Calculated properties

Formula & Case & Functional & Shortest bond from adsorbate N to surface Co [Å] \\
\hline
1,2,4-triazole adsorbed on bare Co(0001) & coverage 1.19 per nm², intact & rev-vdW-DF2 & 1.99 \\